- Ba2PrRuO6 (No. 123): PBEsol+DMFT largest lasting moment of a d shell in the paramagnet 2.238 μB, largest instantaneous moment of a d shell 2.575 μB
- Y3CoGaS7 (No. 173): PBEsol+DMFT largest lasting moment of a d shell in the paramagnet 0.851 μB, largest instantaneous moment of a d shell 1.493 μB, mass enhancement of the quasiparticles 2.088
- CrPd6In (No. 123), [100] axis strained uniaxially by +1.5%: PBEsol+DMFT largest lasting moment of a d shell in the paramagnet 4.109 μB, largest instantaneous moment of a d shell 4.237 μB
- C10H2CuF12O4 (No. 2), 3 GPa: PBEsol+DMFT largest lasting moment of a d shell in the paramagnet 0.830 μB, largest instantaneous moment of a d shell 0.931 μB
- LaPtPdIn2 (No. 129): PBEsol+DMFT largest lasting moment of a d shell in the paramagnet 0.020 μB, largest instantaneous moment of a d shell 0.679 μB, mass enhancement of the quasiparticles 1.005
- Fe3Se4 (No. 176), using the Ti3Se4 cell parameters: PBEsol+DMFT largest lasting moment of a d shell in the paramagnet 1.598 μB, largest instantaneous moment of a d shell 2.304 μB, mass enhancement of the quasiparticles 2.891
- Fe4Pd3Ni (No. 139), under biaxial strain of +1.6% in the (001) plane: PBEsol+DMFT largest lasting moment of a d shell in the paramagnet 2.639 μB, largest instantaneous moment of a d shell 2.828 μB
- Ba4NiP (No. 10): PBEsol+DMFT largest lasting moment of a d shell in the paramagnet 0.020 μB, largest instantaneous moment of a d shell 0.770 μB, mass enhancement of the quasiparticles 1.006
- PdNi2InSb (No. 156), +3% biaxial (0001) strain at constant perpendicular cell length: PBEsol+DMFT largest lasting moment of a d shell in the paramagnet 0.117 μB, largest instantaneous moment of a d shell 0.996 μB, mass enhancement of the quasiparticles 1.360
- HfZr2Ni4Ge4 (No. 71), [100] axis strained uniaxially by -1%: PBEsol+DMFT largest lasting moment of a d shell in the paramagnet 0.058 μB, largest instantaneous moment of a d shell 1.000 μB, mass enhancement of the quasiparticles 1.198
- Nb4SSe6Te (No. 8): PBEsol+DMFT largest lasting moment of a d shell in the paramagnet 0.256 μB, largest instantaneous moment of a d shell 1.715 μB, mass enhancement of the quasiparticles 1.162
- Co2Ga2Se5 (No. 164), 1.5 GPa: PBEsol+DMFT largest lasting moment of a d shell in the paramagnet 0.901 μB, largest instantaneous moment of a d shell 1.570 μB, mass enhancement of the quasiparticles 3.321
- FeIrAs (No. 189): PBEsol+DMFT largest lasting moment of a d shell in the paramagnet 2.184 μB, largest instantaneous moment of a d shell 2.502 μB
- Zr2TiS2Se4 (P3m1), +1% biaxial strain in the (0001) plane: PBEsol+DMFT largest lasting moment of a d shell in the paramagnet 0.000 μB, largest instantaneous moment of a d shell 1.440 μB
- TiCuAl2 (No. 123), using the TiPtAl2 cell parameters: PBEsol+DMFT largest lasting moment of a d shell in the paramagnet 0.238 μB, largest instantaneous moment of a d shell 1.639 μB, mass enhancement of the quasiparticles 1.181
- Zr2FeAl3 (P63/mmc): PBEsol+DMFT (remark: not the ground state) largest lasting moment of a d shell in the paramagnet 0.815 μB, largest instantaneous moment of a d shell 1.945 μB, mass enhancement of the quasiparticles 1.328